Relaxed structures from a DFT study of an O vacancy near the interface of Al2O3 on Ge(001)

They can include metastable forms and reference structures, such as a clean host or a free molecule. Learned potentials proposed many of the starting structures, and made any amorphous part.

A reaction's end (Al52Ge96H5O89, charge +1), relaxed in r2SCAN:
242
Lattice="11.3521 0 0 0 11.3521 0 0.9681 0.4424 29.8057" pbc="T T T"
O 8.52 8.741 0.081
Ge 5.018 10.567 0.425
Ge 2.057 1.952 0.525
Ge 4.392 4.225 0.484
Ge 7.473 1.418 0.684
Ge 10.593 4.876 0.739
Ge 1.074 6.538 0.817
Ge 7.459 7.44 0.838
Ge 9.875 9.706 0.875
Ge 3.357 0.319 1.894
Ge 5.977 2.935 1.917
Ge 0.3 3.035 1.925
Ge 3.08 5.741 1.96
Ge 5.834 8.801 1.984
Ge 8.852 5.856 2.109
Ge 0.242 8.474 2.073
Ge 8.775 0.068 2.188
Ge 1.759 10.125 3.219
Ge 4.47 7.258 3.338
Ge 10.286 1.557 3.391
Ge 7.342 4.411 3.371
Ge 4.64 1.598 3.502
Ge 1.763 4.31 3.47
Ge 7.339 10.006 3.544
Ge 10.193 7.236 3.627
Ge 0.37 0.14 4.778
Ge 8.806 2.982 4.785
Ge 5.941 5.859 4.783
Ge 3.087 8.692 4.766
Ge 5.989 0.138 4.913
Ge 3.169 2.95 4.908
Ge 0.322 5.753 4.876
Ge 8.778 8.655 4.977
Ge 1.705 7.252 6.243
Ge 4.523 10.063 6.247
Ge 1.74 1.526 6.29
Ge 7.424 1.573 6.277
Ge 4.568 4.434 6.258
Ge 10.222 4.368 6.26
Ge 7.352 7.206 6.308
Ge 10.264 10.113 6.255
Ge 3.15 0.115 7.702
Ge 8.855 0.168 7.69
Ge 0.29 2.961 7.672
Ge 5.987 3.003 7.673
Ge 3.142 5.844 7.665
Ge 8.814 5.791 7.684
Ge 0.284 8.653 7.675
Ge 5.943 8.662 7.678
Ge 4.573 1.566 9.105
Ge 10.249 1.576 9.127
Ge 1.716 4.406 9.081
Ge 7.415 4.385 9.11
Ge 4.546 7.249 9.096
Ge 10.219 7.224 9.117
Ge 1.711 10.061 9.086
Ge 7.399 10.082 9.076
Ge 6.032 0.175 10.523
Ge 3.105 2.963 10.513
Ge 8.819 2.975 10.543
Ge 5.995 5.836 10.471
Ge 11.666 5.809 10.541
Ge 3.112 8.647 10.495
Ge 8.787 8.655 10.521
Ge 11.684 11.503 10.495
Ge 4.565 4.423 11.842
Ge 4.541 10.089 11.843
Ge 10.224 10.129 11.867
Ge 1.698 1.54 11.993
Ge 7.448 1.571 12.014
Ge 10.266 4.351 11.965
Ge 7.361 7.221 11.958
Ge 1.717 7.271 11.968
Ge 5.947 3.054 13.304
Ge 3.181 5.802 13.304
Ge 8.855 5.806 13.332
Ge 5.889 8.697 13.299
Ge 11.618 8.762 13.307
Ge 3.188 11.46 13.342
Ge 8.963 11.518 13.419
Ge 11.566 2.854 13.479
Ge 7.367 10.102 14.614
Ge 4.667 1.506 14.723
Ge 1.796 4.318 14.671
Ge 10.215 7.339 14.703
Ge 7.481 4.327 14.758
Ge 4.546 7.23 14.793
Ge 1.649 10.189 14.806
Ge 10.115 1.615 15.188
Ge 11.746 5.883 15.865
Ge 6.452 0.493 15.985
Ge 6.329 6.057 16.011
Ge 2.688 8.323 16.048
Ge 3.117 2.789 16.109
Ge 8.566 8.598 16.052
Ge 7.901 2.488 16.387
Ge 0.64 0.358 16.59
O 7.578 7.189 16.706
O 1.489 7.104 16.858
H 11.004 5.226 17.036
O 1.812 1.853 17.114
O 6.361 3.17 17.373
O 9.075 9.578 17.399
H 5.945 11.54 17.381
O 3.561 3.575 17.649
O 3.213 9.257 17.602
O 5.772 5.883 17.724
O 6.145 9.056 17.831
H 2.437 9.855 17.815
O 0.854 10.597 17.98
O 8.678 2.331 18.068
Al 5.23 4.258 18.398
Al 6.551 7.431 18.482
Al 1.832 3.136 18.563
Al 0.956 6.854 18.679
Al 4.667 9.177 18.683
O 1.614 5.108 18.828
Al 7.023 2.427 18.98
O 11.399 3.027 18.966
Al 8.549 9.42 19.058
O 5.752 1.282 19.188
O 10.694 6.197 19.355
O 8.078 7.707 19.384
Al 11.833 9.525 19.398
Al 9.84 2.217 19.539
O 5.012 7.726 19.597
O 6.572 3.961 19.731
O 4.336 4.803 19.828
O 10.15 9.114 19.874
O 4.409 10.417 19.901
Al 11.203 4.559 20.015
O 7.675 10.633 19.991
O 2.482 3.007 20.211
Al 5.996 11.303 20.189
Al 2.676 4.928 20.324
O 8.071 1.887 20.356
Al 9.743 7.382 20.36
O 10.232 0.664 20.513
O 9.759 3.724 20.674
O 1.365 10.575 20.698
Al 5.592 4.422 21.141
O 2.898 6.601 21.06
Al 3.107 10.478 21.136
O 1.042 4.93 21.299
Al 4.498 7.495 21.289
Al 8.467 0.319 21.367
Al 11.587 0.38 21.619
Al 8.399 3.118 21.618
O 5.609 6.117 21.712
O 11.142 7.343 21.742
O 8.739 6.935 21.808
Al 2.701 2.379 21.862
O 6.286 11.551 21.948
O 3.459 0.654 22.012
Al 1.367 6.563 21.964
O 3.521 8.985 22.016
O 4.545 3.288 22.062
O 6.239 8.497 22.114
O 0.956 1.834 22.289
O 7.246 4.212 22.337
Al 7.037 6.952 22.299
O 8.808 1.66 22.575
O 8.482 10.317 22.664
Al 4.935 0.62 23.047
Al 9.994 7.066 23.074
Al 6.763 9.827 23.139
O 11.256 10.845 23.136
O 2.544 3.228 23.482
O 1.734 6.654 23.61
Al 4.266 3.451 23.817
Al 3.865 9.067 23.776
O 5.124 10.385 23.834
Al 0.872 2.662 24.042
O 7.395 6.423 23.959
Al 9.747 10.224 23.973
Al 7.096 4.563 24.108
O 10.372 5.756 24.232
O 9.965 8.428 24.178
O 4.82 1.825 24.314
Al 8.851 1.813 24.295
O 10.283 2.87 24.421
O 4.45 7.589 24.376
O 5.287 4.762 24.52
Al 1.035 10.885 24.549
O 7.359 2.743 24.571
O 2.585 10.003 24.635
Al 12.119 5.893 24.741
O 7.126 9.096 24.849
O 1.301 1.206 25.04
O 9.008 11.539 24.989
O 0.856 4.207 25.185
Al 9.926 4.372 25.399
Al 4.89 6.329 25.443
Al 7.638 7.443 25.39
O 11.203 10.04 25.573
O 8.146 4.692 25.675
Al 10.707 8.234 25.95
Al 5.163 1.453 26.06
O 12.003 6.956 26.147
O 6.568 11.711 26.184
Al 7.294 3.222 26.338
Al 6.414 9.954 26.294
O 9.039 7.616 26.425
Al 3.226 10.127 26.374
O 3.711 0.558 26.451
O 6.33 6.862 26.476
Al 2.114 1.42 26.75
O 2.76 3.076 26.65
O 3.755 5.86 26.714
Al 8.385 11.654 26.738
O 5.646 2.964 26.823
O 8.508 2.125 26.903
O 4.864 9.577 26.95
Al 0.903 3.815 26.963
O 2.741 8.485 26.964
O 10.441 4.031 27.054
O 1.684 10.953 27.224
Al 2.132 6.811 27.276
O 7.909 9.94 27.335
Al 11.258 10.553 27.44
O 11.93 2.14 27.483
Al 3.459 4.327 27.613
O 9.976 11.721 27.574
O 10.709 8.889 27.66
Al 10.134 2.252 27.768
O 1.767 5.064 27.869
Al 8.98 8.648 27.964
Al 6.392 6.807 28.287
Al 3.871 8.592 28.437
O 6.233 5.17 28.873
O 7.998 7.44 28.912
H 5.54 10.518 28.881
O 2.604 1.35 28.994
O 2.548 7.302 28.976
Al 2.127 11.03 28.998
O 5.246 7.78 29.071
H 10.974 5.044 29.174
O 11.762 10.784 29.304
O 9.605 2.583 29.43
O 3.951 3.76 29.368
O 3.289 9.906 29.45
O 7.317 0.738 29.664

A reaction's end (Al52Ge96H5O89, charge +1), relaxed in r2SCAN:
242
Lattice="11.3521 0 0 0 11.3521 0 0.9681 0.4424 29.8057" pbc="T T T"
O 8.525 8.713 0.085
Ge 5.008 10.582 0.429
Ge 2.036 1.95 0.52
Ge 4.373 4.214 0.506
Ge 7.46 1.426 0.685
Ge 10.575 4.886 0.738
Ge 1.062 6.541 0.821
Ge 7.444 7.431 0.853
Ge 9.867 9.7 0.886
Ge 3.34 0.326 1.896
Ge 5.962 2.932 1.929
Ge 0.278 3.037 1.915
Ge 3.063 5.743 1.964
Ge 5.819 8.808 1.978
Ge 8.837 5.853 2.12
Ge 0.233 8.475 2.082
Ge 8.758 0.068 2.183
Ge 1.743 10.133 3.222
Ge 4.452 7.266 3.334
Ge 10.265 1.562 3.384
Ge 7.323 4.414 3.377
Ge 4.619 1.602 3.507
Ge 1.741 4.311 3.465
Ge 7.321 10.012 3.541
Ge 10.175 7.241 3.63
Ge 0.351 0.153 4.773
Ge 8.788 2.986 4.783
Ge 5.922 5.87 4.78
Ge 3.072 8.699 4.763
Ge 5.971 0.142 4.91
Ge 3.149 2.96 4.905
Ge 0.304 5.758 4.872
Ge 8.76 8.665 4.973
Ge 1.685 7.262 6.235
Ge 4.507 10.07 6.242
Ge 10.241 10.129 6.247
Ge 1.72 1.539 6.284
Ge 7.403 1.581 6.272
Ge 4.546 4.447 6.252
Ge 10.203 4.376 6.253
Ge 7.331 7.219 6.302
Ge 3.133 0.126 7.688
Ge 8.832 0.18 7.686
Ge 0.272 2.975 7.666
Ge 5.967 3.015 7.661
Ge 8.796 5.805 7.669
Ge 3.121 5.858 7.657
Ge 0.265 8.672 7.66
Ge 5.926 8.676 7.676
Ge 4.551 1.576 9.089
Ge 10.23 1.59 9.115
Ge 1.693 4.424 9.073
Ge 7.397 4.399 9.089
Ge 10.195 7.248 9.096
Ge 4.522 7.266 9.086
Ge 1.693 10.079 9.07
Ge 7.378 10.099 9.077
Ge 5.977 5.852 10.444
Ge 6.002 0.191 10.519
Ge 11.669 0.168 10.48
Ge 3.085 2.972 10.493
Ge 8.801 2.996 10.522
Ge 11.642 5.848 10.518
Ge 3.087 8.669 10.483
Ge 8.773 8.673 10.515
Ge 4.548 4.434 11.803
Ge 4.505 10.106 11.844
Ge 10.241 4.395 11.928
Ge 7.332 7.241 11.934
Ge 10.229 10.14 11.858
Ge 1.677 1.559 11.981
Ge 7.428 1.594 11.988
Ge 1.687 7.303 11.959
Ge 3.167 5.821 13.244
Ge 5.933 3.084 13.273
Ge 8.814 5.825 13.306
Ge 5.854 8.696 13.283
Ge 11.614 8.798 13.339
Ge 11.554 2.925 13.426
Ge 3.145 11.472 13.352
Ge 8.946 11.541 13.374
Ge 1.797 4.366 14.635
Ge 7.352 10.118 14.557
Ge 4.655 1.531 14.678
Ge 7.448 4.357 14.749
Ge 10.165 7.357 14.68
Ge 4.464 7.242 14.761
Ge 1.66 10.193 14.879
Ge 10.119 1.672 15.081
Ge 11.726 5.922 15.816
Ge 6.453 0.523 15.92
Ge 6.254 6.077 15.983
Ge 8.524 8.626 16.031
Ge 3.126 2.829 16.063
Ge 2.748 8.391 16.164
Ge 7.95 2.494 16.323
Ge 0.583 0.52 16.44
O 7.446 7.271 16.683
O 1.414 7.135 16.848
O 1.785 1.93 17.04
H 11.021 5.216 16.99
H 5.936 11.488 17.289
O 6.437 3.177 17.354
O 9 9.578 17.398
O 3.614 3.53 17.63
O 3.428 9.048 17.606
O 5.774 5.844 17.723
O 11.694 11.031 17.939
O 8.734 2.304 18.024
O 6.405 9.144 18.204
Al 5.273 4.196 18.377
Al 1.866 3.134 18.545
Al 6.579 7.33 18.544
Al 1.006 6.675 18.573
Al 4.722 9.129 18.725
O 1.722 5.047 18.785
Al 7.097 2.39 18.937
O 11.425 3.072 18.925
Al 8.231 9.378 18.982
O 5.783 1.283 19.078
O 10.75 6.207 19.312
O 8.125 7.591 19.389
H 1.457 7.953 19.401
Al 9.896 2.201 19.466
Al 11.239 10.485 19.504
O 5.06 7.652 19.621
O 6.641 3.898 19.739
O 4.384 4.716 19.819
O 10.049 9.21 19.801
O 4.385 10.4 19.919
Al 11.203 4.559 20.009
O 7.586 10.607 20.102
Al 5.913 11.33 20.118
O 2.484 2.983 20.224
O 10.504 0.636 20.305
O 8.161 1.806 20.326
Al 2.729 4.897 20.329
Al 9.799 7.463 20.302
O 9.797 3.679 20.658
O 1.304 10.704 20.716
Al 5.629 4.351 21.125
O 3.006 6.51 21.143
Al 3.042 10.463 21.105
O 1.057 4.97 21.252
Al 4.564 7.442 21.319
Al 8.067 11.65 21.543
Al 8.44 3.067 21.578
Al 11.601 0.499 21.722
O 5.681 6.038 21.69
O 11.187 7.409 21.687
O 6.233 0.46 21.838
O 8.805 6.959 21.794
Al 2.727 2.39 21.882
Al 1.408 6.607 21.912
O 3.416 0.634 22.028
O 3.475 8.966 21.995
O 4.568 3.244 22.072
O 6.223 8.392 22.157
O 0.944 1.943 22.347
O 7.305 4.155 22.336
Al 7.109 6.868 22.261
O 8.851 1.593 22.565
O 8.312 10.304 22.802
Al 4.927 0.618 23.018
Al 10.066 7.104 23.039
O 11.213 10.909 23.174
Al 6.725 9.59 23.325
O 2.584 3.245 23.512
O 1.687 6.725 23.582
O 5.137 10.352 23.747
Al 4.305 3.426 23.832
Al 3.809 9.052 23.751
O 7.416 6.39 23.947
Al 9.718 10.239 24.008
Al 0.905 2.701 24.081
Al 7.118 4.537 24.092
O 10.384 5.778 24.216
O 9.971 8.448 24.174
O 4.837 1.789 24.322
Al 8.878 1.813 24.3
O 10.289 2.888 24.416
O 4.435 7.596 24.385
O 5.31 4.75 24.517
O 7.383 2.728 24.573
O 2.58 10.021 24.639
Al 1.024 10.91 24.584
Al 12.128 5.918 24.726
O 7.089 8.983 24.977
O 9.018 11.554 25.027
O 1.307 1.228 25.068
O 0.865 4.235 25.191
Al 9.938 4.392 25.388
Al 4.883 6.317 25.439
Al 7.663 7.318 25.441
O 11.195 10.048 25.589
O 8.153 4.698 25.67
Al 10.714 8.238 25.955
Al 5.18 1.423 26.067
O 12.008 6.963 26.142
O 6.573 11.663 26.21
Al 7.302 3.221 26.339
O 9.066 7.584 26.447
Al 6.432 9.911 26.401
Al 3.223 10.127 26.386
O 3.715 0.553 26.467
O 6.327 6.786 26.498
O 2.751 3.087 26.671
O 3.735 5.86 26.704
Al 2.122 1.429 26.796
O 5.661 2.939 26.811
Al 8.387 11.656 26.772
O 8.505 2.126 26.922
Al 0.896 3.826 26.974
O 10.437 4.04 27.045
O 2.73 8.49 26.969
O 4.852 9.565 26.984
O 1.68 10.954 27.234
Al 2.123 6.819 27.281
O 7.94 9.928 27.386
O 11.925 2.156 27.504
Al 11.256 10.555 27.463
Al 3.436 4.344 27.633
O 9.979 11.728 27.6
O 10.724 8.883 27.668
Al 10.131 2.263 27.783
O 1.751 5.078 27.881
Al 9.004 8.62 27.997
Al 6.387 6.776 28.31
Al 3.866 8.586 28.448
O 6.222 5.144 28.894
O 7.995 7.415 28.922
H 5.516 10.541 28.886
O 2.604 1.342 28.978
O 2.546 7.302 28.98
Al 2.125 11.02 29.012
O 5.245 7.769 29.07
H 10.952 5.069 29.172
O 11.761 10.779 29.317
O 9.594 2.604 29.438
O 3.932 3.762 29.372
O 3.286 9.898 29.464
O 7.307 0.75 29.653

A reaction's end (Al52Ge96H5O89, charge +1), relaxed in r2SCAN:
242
Lattice="11.3521 0 0 0 11.3521 0 0.9681 0.4424 29.8057" pbc="T T T"
O 8.521 8.714 0.09
Ge 5.011 10.582 0.431
Ge 2.034 1.951 0.523
Ge 4.368 4.211 0.508
Ge 7.459 1.428 0.683
Ge 10.577 4.886 0.743
Ge 1.062 6.542 0.823
Ge 7.445 7.431 0.861
Ge 9.864 9.699 0.89
Ge 3.345 0.331 1.896
Ge 5.964 2.934 1.93
Ge 0.284 3.042 1.921
Ge 3.067 5.749 1.964
Ge 5.826 8.813 1.983
Ge 8.844 5.858 2.125
Ge 0.238 8.479 2.081
Ge 8.762 0.075 2.182
Ge 1.752 10.137 3.22
Ge 4.462 7.27 3.333
Ge 10.274 1.565 3.384
Ge 7.331 4.416 3.377
Ge 4.627 1.604 3.509
Ge 1.752 4.316 3.467
Ge 7.331 10.018 3.543
Ge 10.187 7.245 3.633
Ge 0.365 0.16 4.771
Ge 8.802 2.993 4.782
Ge 5.937 5.877 4.778
Ge 3.087 8.707 4.76
Ge 5.984 0.15 4.912
Ge 3.163 2.968 4.906
Ge 0.32 5.766 4.875
Ge 8.775 8.674 4.974
Ge 4.564 4.456 6.25
Ge 1.709 7.271 6.231
Ge 4.523 10.076 6.242
Ge 10.26 10.137 6.246
Ge 1.735 1.546 6.283
Ge 7.421 1.588 6.269
Ge 10.218 4.383 6.252
Ge 7.349 7.226 6.301
Ge 3.153 0.138 7.686
Ge 8.856 0.194 7.683
Ge 0.291 2.987 7.665
Ge 5.99 3.028 7.655
Ge 8.817 5.815 7.67
Ge 3.146 5.871 7.656
Ge 0.293 8.682 7.652
Ge 5.947 8.686 7.674
Ge 4.576 1.592 9.08
Ge 10.252 1.603 9.116
Ge 1.717 4.44 9.068
Ge 7.42 4.408 9.089
Ge 4.551 7.274 9.09
Ge 10.233 7.258 9.085
Ge 1.717 10.087 9.067
Ge 7.405 10.109 9.07
Ge 0.346 0.182 10.475
Ge 6.032 0.21 10.505
Ge 3.115 2.993 10.482
Ge 8.827 3.013 10.526
Ge 6.013 5.864 10.452
Ge 11.671 5.86 10.519
Ge 3.114 8.68 10.48
Ge 8.819 8.687 10.494
Ge 4.574 4.448 11.808
Ge 4.539 10.125 11.824
Ge 10.271 4.41 11.934
Ge 7.405 7.25 11.915
Ge 10.256 10.156 11.853
Ge 1.708 1.583 11.961
Ge 7.454 1.605 11.988
Ge 1.719 7.315 11.961
Ge 5.934 8.719 13.22
Ge 5.962 3.095 13.277
Ge 3.198 5.835 13.256
Ge 8.873 5.849 13.335
Ge 11.646 8.821 13.332
Ge 3.179 11.504 13.322
Ge 8.975 0.202 13.375
Ge 11.582 2.931 13.419
Ge 1.806 4.373 14.636
Ge 7.389 10.123 14.555
Ge 4.676 1.544 14.679
Ge 4.577 7.284 14.682
Ge 10.238 7.385 14.718
Ge 7.484 4.364 14.753
Ge 1.704 10.23 14.84
Ge 10.145 1.681 15.083
Ge 6.471 0.523 15.917
Ge 11.837 5.983 15.858
Ge 6.291 6.09 15.971
Ge 2.906 8.466 16.029
Ge 8.553 8.63 16.042
Ge 3.131 2.833 16.056
Ge 7.961 2.494 16.331
Ge 0.598 0.517 16.439
O 1.767 7.101 16.704
O 7.492 7.257 16.703
O 1.784 1.941 17.038
H 11.157 5.391 17.101
H 5.965 11.489 17.291
O 6.439 3.183 17.354
O 8.977 9.597 17.416
O 3.487 9.132 17.518
O 3.615 3.541 17.62
O 5.756 5.859 17.703
O 11.671 11.043 17.94
O 8.723 2.304 18.05
O 6.385 9.141 18.186
Al 5.261 4.203 18.362
Al 1.848 3.159 18.528
Al 1.517 6.907 18.54
Al 6.525 7.34 18.545
Al 4.706 9.167 18.71
O 1.715 5.069 18.771
Al 7.075 2.397 18.948
O 11.4 3.064 18.927
H 9.479 5.7 18.915
Al 8.17 9.393 18.979
O 5.728 1.329 19.1
O 8.055 7.6 19.416
Al 9.879 2.148 19.487
O 10.211 5.941 19.498
Al 11.21 10.443 19.489
O 5.004 7.675 19.608
O 6.646 3.927 19.73
O 4.37 4.712 19.81
O 9.962 9.228 19.831
O 4.35 10.416 19.918
Al 11.174 4.472 20.076
O 7.509 10.605 20.107
Al 5.856 11.371 20.136
O 2.451 2.992 20.221
O 10.472 0.597 20.303
O 8.108 1.779 20.345
Al 2.71 4.888 20.329
Al 9.686 7.516 20.381
O 1.269 10.678 20.716
O 9.828 3.536 20.75
Al 5.615 4.348 21.116
Al 3.005 10.452 21.102
O 1.022 4.987 21.244
O 3 6.488 21.169
Al 4.542 7.451 21.32
Al 8.412 3.011 21.618
O 11.107 7.393 21.622
Al 8.016 11.619 21.557
Al 11.569 0.475 21.718
O 5.661 6.036 21.675
Al 1.36 6.648 21.84
O 6.188 0.451 21.863
Al 2.699 2.377 21.872
O 8.731 7.044 21.875
O 3.382 0.625 22.028
O 3.437 8.961 21.996
O 4.549 3.242 22.064
O 6.148 8.39 22.18
O 0.915 1.925 22.335
O 7.289 4.137 22.344
Al 7.047 6.877 22.308
O 8.804 1.541 22.595
O 8.269 10.274 22.81
Al 4.88 0.602 23.038
Al 10.058 7.108 23.052
O 11.18 10.897 23.178
Al 6.679 9.583 23.343
O 2.554 3.24 23.493
O 1.545 6.8 23.527
Al 4.274 3.418 23.822
Al 3.766 9.034 23.754
O 5.093 10.34 23.77
O 7.343 6.374 23.98
Al 9.684 10.228 24.01
Al 0.877 2.692 24.068
Al 7.084 4.518 24.101
O 10.341 5.768 24.215
O 9.969 8.447 24.184
O 4.803 1.785 24.327
Al 8.848 1.793 24.325
O 10.259 2.876 24.412
O 4.379 7.571 24.388
O 5.276 4.733 24.522
O 7.352 2.714 24.586
O 2.548 10.013 24.642
Al 0.995 10.903 24.586
Al 12.094 5.923 24.703
O 7.058 8.97 24.988
O 8.99 11.532 25.041
O 1.286 1.224 25.058
O 0.849 4.238 25.167
Al 9.907 4.384 25.383
Al 4.866 6.306 25.445
Al 7.638 7.307 25.459
O 11.178 10.047 25.603
O 8.126 4.687 25.676
Al 10.704 8.236 25.961
Al 5.16 1.419 26.073
O 11.995 6.953 26.134
O 6.552 11.657 26.222
Al 7.282 3.213 26.351
O 9.05 7.581 26.45
Al 6.41 9.904 26.414
Al 3.199 10.121 26.388
O 3.696 0.547 26.465
O 6.302 6.782 26.515
O 2.736 3.084 26.657
O 3.718 5.852 26.708
Al 2.104 1.425 26.786
O 5.642 2.93 26.826
Al 8.368 11.643 26.788
O 8.495 2.116 26.913
Al 0.881 3.825 26.956
O 10.423 4.036 27.033
O 2.707 8.485 26.97
O 4.828 9.558 26.988
O 1.664 10.955 27.235
Al 2.107 6.811 27.279
O 7.92 9.918 27.396
O 11.91 2.153 27.49
Al 11.242 10.549 27.47
Al 3.417 4.336 27.632
O 9.963 11.722 27.61
O 10.713 8.874 27.675
Al 10.119 2.259 27.779
O 1.732 5.069 27.875
Al 8.992 8.614 28.003
Al 6.374 6.775 28.325
Al 3.85 8.582 28.447
O 6.221 5.141 28.9
O 7.986 7.412 28.932
H 5.51 10.535 28.895
O 2.589 1.347 28.981
O 2.539 7.291 28.977
Al 2.115 11.024 29.012
O 5.231 7.77 29.078
H 10.953 5.067 29.179
O 11.752 10.778 29.317
O 9.583 2.61 29.43
O 3.923 3.763 29.37
O 3.271 9.896 29.46
O 7.309 0.748 29.647
